{"formula": "freestanding (010)-oriented antipolar Pbca Hf0.5Zr0.5O2 thin film with a thickness of 6 cation layers", "case": "layered order with alternate Hf and Zr planes, 10.0 × 5.2 × 5.1 Å reference cell for indices, +3% biaxial lattice strain, no surface passivation", "xc": "one-shot HSE06 on r2SCAN+rVV10 orbitals and geometries", "remark": "not checked against measurements; it may have no barrier to the lower form; only metastable", "surface energy (mean of both faces, relative to the equally strained crystal) [J m⁻²]": 1.32, "energy relative to the unstrained bulk monoclinic (P21/c) phase [meV per cation]": 502.0}
{"formula": "isolated system of two neutral ruthenium atoms", "case": "lowest-energy state found, with respect to the isolated atoms", "xc": "scalar-relativistic PBE0", "remark": "not checked against measurements", "potential energy of interaction with the atoms 1.3 Å apart [eV]": 36.03, "potential energy of interaction with the atoms 1.4 Å apart [eV]": 19.25, "potential energy of interaction with the atoms 1.5 Å apart [eV]": 9.309, "potential energy of interaction with the atoms 1.6 Å apart [eV]": 3.626, "potential energy of interaction with the atoms 1.8 Å apart [eV]": -0.883, "potential energy of interaction with the atoms 2 Å apart [eV]": -1.764}
{"formula": "O vacancy in amorphous In–Ga–Zn–O with a cation ratio In:Ga:Zn of 1:3:2", "case": "simulation cell of 168 atoms, sample ID 5, Fermi level at the conduction band bottom, energies vs. ½O2", "xc": "DD-PBE0", "remark": "a learned potential made the glass; not checked against measurements", "formation energy of the energetically most favourable site, charge +2 [eV]": 3.86, "formation energy of the energetically most favourable site, charge 0 [eV]": 2.70}
{"formula": "one Sb atom on a free-standing pristine WS2 monolayer with the trigonal prismatic 1H structure", "xc": "rev-vdW-DF2 on r2SCAN+rVV10 geometries", "remark": "not checked against measurements; assumes that the spin changes freely", "ΔE‡ for passage through the sheet, relative to the landing site [eV]": 7.70}
{"formula": "asymmetric 51.7° grain boundary (6 -8 5)/(2 0 -1) (Σ25) in fcc Ir", "xc": "PBEsol with spin–orbit coupling + Landauer transport", "remark": "the same calculation in r2SCAN missed its lab check", "RA [fΩ m²]": 0.629, "⟨R⟩ for electrons impinging from the (6 -8 5) grain [%]": 53.3, "⟨R⟩ for electrons impinging from the (2 0 -1) grain [%]": 55.7, "areal Landauer conductance [×10¹⁵ S/m²]": 0.8668}
{"formula": "bare C54 TiSi2(001) surface", "case": "reaction MoCp2H2 → C10H11Mo* + H* (by C-H scission, with further changes of bonds; MoCp2H2 = bis(cyclopentadienyl)dihydridomolybdenum), cell footprint 1.57 nm², gas pressure set to 10 Pa", "xc": "transition-state theory on r2SCAN+rVV10", "remark": "this method missed its lab check on sticking probabilities; a higher saddle may lie on the way; assumes that the H is carried off; other bonds change too; the adsorbed molecule has a nearly broken bond; the slab has a lower form; with estimated vibrations", "log10(r_net / s⁻¹) per site at 150 °C, competing reactions neglected": 4.2, "log10(r_net / s⁻¹) per site at 250 °C, competing reactions neglected": 4.2, "log10(r_net / s⁻¹) per site at 350 °C, competing reactions neglected": 4.1, "log10(r_net / s⁻¹) per site at 450 °C, competing reactions neglected": 4.1}
{"formula": "an isolated pair of neutral Ca and Br atoms", "case": "lowest electronic state found, head-on collision, by centre-of-mass energy", "xc": "scalar-relativistic ωB97M-V", "remark": "not checked against measurements", "turning-point distance for a collision energy of 1000 eV [Å]": 0.540, "turning-point distance for a collision energy of 3000 eV [Å]": 0.3713}
{"formula": "the reaction CH2CH* → C2H2* + H* on Rh(111)", "xc": "harmonic transition-state theory on r2SCAN+rVV10//rev-vdW-DF2", "remark": "the same calculation in rev-vdW-DF2 missed its lab check on barriers; the slab's lower magnetic state isn't used", "200 °C forward rate constant, log10(k/s⁻¹)": 11.4, "300 °C forward rate constant, log10(k/s⁻¹)": 11.7, "400 °C forward rate constant, log10(k/s⁻¹)": 11.9, "log10 of the backward rate constant in site⁻¹ s⁻¹ at 300 °C and unit coverages": 7.0}
{"formula": "the gas-phase dissociation Mo(O)H⁺ → MoH + O⁺", "xc": "ωB97M-V//ωB97X-D3(BJ)", "remark": "not checked against measurements", "energy change on dissociation at 0 K [eV]": 11.73}
{"formula": "beta-Si3N4", "case": "point defect O_N, charge -2, spin 1/2, on the N site with 3 Si at a mean 1.74 Å, about C1 symmetry, nucleus: Si with 1 O at 1.65 Å and 3 N at 1.75 to 1.82 Å, with the most spin", "xc": "PBEsol on HSE06 geometries", "remark": "this charge is never the stable one", "∫(ρ↑ − ρ↓) dV over the atom's Voronoi cell [electrons]": 0.240}
{"formula": "elementary step AlH2Cl* → AlH2* + Cl* at the Al/Ni-terminated (110) surface of NiAl", "xc": "harmonic transition-state theory on rev-vdW-DF2", "remark": "this method missed its lab check on barriers; no saddle was found on the path", "200 °C forward rate constant, log10(k/s⁻¹)": 8.4, "300 °C forward rate constant, log10(k/s⁻¹)": 9.4, "400 °C forward rate constant, log10(k/s⁻¹)": 10.1, "log10 of the backward rate constant in site⁻¹ s⁻¹ at 300 °C and unit coverages": 13.1, "log10 of the reactive sticking probability at 300 °C": 0.0}
{"formula": "Y_Hf–V_O pair at the 180° domain wall lying in the (010) plane of the polar o-phase (Pca2₁) of HfO2", "case": "tetragonal mode unflipped at the wall, zero polar-layer shift, total defect charge +1, sites (0, 0, 0) and (0.25, -0.25, 0.25) of the nonpolar prototype cell, 3-fold O site, areal pair density 1/(53 Å²)", "xc": "r2SCAN on r2SCAN+rVV10 geometries", "remark": "not checked against measurements; the wall slides freely from some places; the wall is held partway through a step, so it depends on the defects' spacing; uncorrected for its images' field, which can attract the wall", "Eb to the domain wall (positive if attractive) [eV]": 0.430}
{"formula": "an isolated pair of neutral Y and Pt atoms", "case": "lowest electronic state found, relative to the separate atoms", "xc": "scalar-relativistic LDA", "remark": "not checked against measurements", "potential energy of interaction with the atoms 0.8 Å apart [eV]": 644.9, "potential energy of interaction with the atoms 0.9 Å apart [eV]": 386.6, "potential energy of interaction with the atoms 1 Å apart [eV]": 233.7}
{"formula": "monoclinic Ga2O3", "case": "point defect Cr_Ga, 4-coordinate Ga site, mean Ga–O bond length 1.84 Å, spin-only moments 0 μB (charge +3) and 1 μB (charge +2)", "xc": "DD-r2SCAN", "remark": "the host also self-traps holes; such values missed their lab check", "vertical photoionization energy for hole emission from charge state +3 [eV]": 1.94}
{"formula": "Cu substituting for Co at the B20 CoSi(001)/Ti-terminated TiN(111) coincidence interface", "case": "1.15 nm² of interface per solute atom, surface cell ratio 6:15, relative rotation 0°, residual TiN strain 1.5% / -2.4%", "xc": "RPBE", "remark": "the same calculation in r2SCAN missed its lab check; an idealized interface, with no sites tried inside the TiN; the interface was relaxed in a higher electronic state; the conductor would break within itself first", "solute-induced change in the work of separation per solute atom in the Rice-Wang model, solute on the TiN side after fracture (negative = embrittling) [eV]": 0.70}
{"formula": "O at an interstitial site in amorphous In-Ga oxide (In:Ga = 3:1 at. ratio)", "case": "at a site where it rests at charge 0 as a peroxide ion, with O bonded to In at 2.18 Å, In at 2.20 Å, In at 2.37 Å, and O bonded to Ga at 2.14 Å, In at 2.19 Å", "xc": "HISS", "remark": "a learned potential made the glass; not checked against measurements, and a related check on crystals missed; one site in one model", "(0/2-) defect level below the bottom of the conduction band [eV]": 0.93, "(0/2-) defect level above the top of the valence band [eV]": 2.29}
{"formula": "gas-phase reaction C6H5NH2 + SiH(OSiH3)3 → H2 + Si(OSiH3)3(NHC6H5)", "case": "second reactant: a molecular model of a hydride; surface modeled: silica", "xc": "PBE0-D3(BJ)//ωB97X-D3(BJ)", "remark": "not checked against measurements", "heat of reaction ΔH at 298 K [kJ mol⁻¹]": -68.7}
{"formula": "SiH3CH3 adsorbed on the Ni/Si-terminated NiSi(111) surface", "xc": "detailed balance with unit sticking on optB88-vdW//rev-vdW-DF2", "remark": "the same calculation in rev-vdW-DF2 missed its lab check on binding energies", "log10 k_des (s⁻¹) at 200 °C": 10.7, "log10 k_des (s⁻¹) at 300 °C": 11.3, "log10 k_des (s⁻¹) at 400 °C": 11.8}
{"formula": "gas-phase reaction TiCl4(NCMe) → TiCl4 + MeCN", "case": "NCMe: acetonitrile", "xc": "r2SCAN-D4//PBE0-D3(BJ)", "remark": "not checked against measurements", "bond dissociation enthalpy, ΔH_298 [kJ mol⁻¹]": 34.6}
{"formula": "near-interface regular In–O bond, a-HfO2 on a-InGaZn4O7", "case": "0.7 Å into the amorphous InGaZn4O7 from interface 2, total charge 0, reaction: among the atoms of In-O + H2O, a step that breaks Zn-O, O-Hf, Hf-O, Hf-O and O-H and forms In-O, Zn-O, Hf-O and O-H", "xc": "RPBE", "remark": "one path at one site in one model; a more direct path may be much lower; not checked against measurements", "transition-state energy relative to the isolated neutral site and gas-phase H2O [eV]": 1.08}
{"formula": "InGaZnO4", "sg": "P2/m", "case": "V_Zn–V_Zn center, no cation disorder, lowest-energy defect geometry at each charge", "xc": "DD-r2SCAN", "remark": "the pair may not be bound; the supercell may bias an open shell's anisotropy; not checked against measurements", "lowest principal elastic dipole moment at charge -3 and EF = Ev (positive sign: defect expands the lattice) [eV]": -9.0, "P2 (principal elastic dipole components ordered P1 ≤ P2 ≤ P3, positive = expansive), q = -3, EF = E_VBM [eV]": 3.2, "largest eigenvalue of the defect force-dipole tensor at charge -3, with the Fermi level at the valence band edge (positive when the defect expands the lattice) [eV]": 7.0}
{"formula": "wet-chemical scission of the organosilicate low-k model compound Si(OH)3–CH3 at its Si–C bond by F⁻ plus NH4⁺ in aqueous medium", "case": "3 additional explicit water molecules, 1 M preassociated etchant, associative pathway", "xc": "ωB97M-V/SMD//B3LYP-D4", "remark": "this method missed its lab check", "reactant-complex free energy at 25 °C, referenced to the free reactants [kJ mol⁻¹]": 13.2, "relative Gibbs energy of TS1 (Si-F formation, 25 °C, separated reactants taken as zero) [kJ mol⁻¹]": 53.3, "ΔG(separated reactants → intermediate adduct) at 25 °C [kJ mol⁻¹]": 39.9, "ΔG(isolated reactants → transition state 2) for Si–C cleavage accompanied by H transfer at 25 °C [kJ mol⁻¹]": 164.0, "ΔG of the product complex vs. separated reactants (25 °C) [kJ mol⁻¹]": -66.4}
{"formula": "TiN", "sg": "Fm-3m", "case": "random substitution of nitrogen by carbon, 5.8 defects per 100 lattice sites, i.e. 12% of the N sublattice", "xc": "PBEsol", "typical C–C nearest-neighbor distance [Å]": 2.99, "typical nearest-neighbor distance from C to N [Å]": 2.98, "typical nearest-neighbor distance from C to Ti [Å]": 2.09, "typical N–N nearest-neighbor distance [Å]": 2.97, "typical nearest-neighbor distance from N to Ti [Å]": 2.10, "typical Ti–Ti nearest-neighbor distance [Å]": 2.97}
{"formula": "AlBr2Cl on the γ-TiAl(110) surface terminated by Al", "xc": "rev-vdW-DF2", "zero-point energy change on adsorption (ΔZPE) [eV]": 0, "net QTAIM charge on the adsorbate [e]": -1.31, "work function change upon adsorption at one adsorbate per 1.37 nm² [eV]": 0.46, "highest harmonic vibrational frequency of the adsorbate [cm-1]": 321}
{"formula": "TaN(001)/a-HfO2/TaN(001) MIM structure with 4.8 added oxygen atoms per nm²", "case": "O atom (bonded to 3 Hf at 2.09 to 2.33 Å and 1 Ta at 2.10 Å; 2.0 Å into the amorphous HfO2 from the electrode's outer plane) in a stack", "xc": "r2SCAN ΔSCF", "remark": "atoms' shifts narrowly missed their lab check; one small model of the interface; the stack has a lower, rebuilt form; the shift's zero is unsure by a few tenths of an eV", "O 1s binding energy shift relative to the average in amorphous HfO2 at 3 to 5.5 Å from the metal [eV]": 0.03}
{"formula": "ZnEt2 adsorbed on amorphous Al2O3 with 7.2 F per nm²", "case": "molecular adsorbate, areal density 0.45 nm⁻²", "xc": "r2SCAN+rVV10", "remark": "not checked against measurements; one small patch, and a learned potential made the glass; the surface is metastable, as it has a lower form; at best metastable, as a reacted form is lower in r2SCAN+rVV10; a bond of the surface opens", "ΔE_ads (negative means binding) [eV]": -1.06}
{"formula": "a-InGaZnO (In:Ga:Zn = 3:1:1)", "case": "O atom (bonded to 2 In, 1 Ga and 1 Zn; 3.62 Å from the defect) at interstitial H (charge +1; as a hydroxyl; nearest metals In at 2.4 Å, In at 2.8 Å, Zn at 2.8 Å, In at 2.8 Å and In at 2.9 Å)", "xc": "HSE06 on r2SCAN geometries", "remark": "such values missed their lab check; a learned potential made the glass; the sign means little, as η is near 1", "C_Q(¹⁷O) [MHz]": 1.41}
{"formula": "aqueous-phase scission of the silicon–germanium bond in Si(GeH3)3-GeH3 (a molecular model for SiGe) by the F⁻ ion", "case": "3 additional explicit H₂O, etchant at 1 mol L⁻¹, associative reaction path", "xc": "r2SCAN-D4/SMD//B3LYP-D4", "remark": "this method missed its lab check; the change with temperature is unreliable; ωB97M-V's barriers for Ge and SiGe are far above those from measured etch rates", "log10 of the pseudo-first-order Eyring rate constant per bond in s⁻¹ at 80 °C and 1 mol/L etchant": -3.8}
{"formula": "a-InGaZnO (In:Ga:Zn = 3:2:1)", "case": "O atom (bonded to 2 Ga and 2 Zn at 1.84 to 2.09 Å), defect-free, melt-quenched sample 1", "xc": "r2SCAN with semicore states", "remark": "such values missed their lab check; a learned potential made the glass", "C_Q(¹⁷O) [MHz]": -2.47}
{"formula": "a-SiO2 (4.1 OH/nm²)", "case": "reaction [C4H9O3P]H* + Hf(NMe2)4 → [C4H9O3P]Hf(NMe2)3* + HNMe2 (Hf(NMe2)4 = tetrakis(dimethylamido)hafnium) at a full inhibitor layer of butylphosphonic acid (bound by BuPO3H2 + OH* → PC4H10O3* + H2O; 3.4 per nm²), cell footprint 1.45 nm², gas pressure set to 10 Pa", "xc": "transition-state theory on rev-vdW-DF2//r2SCAN+rVV10", "remark": "not checked against measurements; a chelated product may be lower; from a constrained structure, not a true saddle; one patch of a glass that a learned potential made; the slab has a lower form; the top may be a constrained point on the way into the layer; with estimated vibrations", "log10(r_net / s⁻¹) per site at 150 °C, competing reactions neglected": -3.6, "log10(r_net / s⁻¹) per site at 250 °C, competing reactions neglected": -3.9, "log10(r_net / s⁻¹) per site at 350 °C, competing reactions neglected": -4.0}
{"formula": "gas-phase dissociation SiMe2(OiPr)⁺ → SiMe2 + OiPr⁺ (rearranged)", "xc": "ωB97M-V//ωB97X-D3(BJ)", "remark": "not checked against measurements", "energy change on dissociation at 0 K [eV]": 3.56}
{"formula": "wurtzite-structure GaN with 33.3% of its cation sites occupied by In", "case": "relaxed lattice parameters and positions (zero stress), one Ga32In16N48 SQS, no configurational averaging", "xc": "r2SCAN", "remark": "the same calculation in r2SCAN+rVV10 missed its lab check", "ε∞ perpendicular to c": 6.14, "electronic dielectric constant along [0001]": 6.33}